Computed values

- ThGe(211) surface (space group Pnma): r2SCAN meta-GGA surface energy per unit area 1.2 J m-2
- Fe3CoAl (space group Cm): r2SCAN meta-GGA bulk modulus 158 GPa